Crystal & Space group & Functional & Remark & Result \\
\hline
MgAgAs-type TiPtGe & - & mBJ & - & calculated E_g^dir − E_g (mBJ) 0.79 eV \\
Co2CrCl6 & C2/m & r2SCAN+U+rVV10 & the magnetic order is undecided & magnetic moment 0.00 μB/atom \\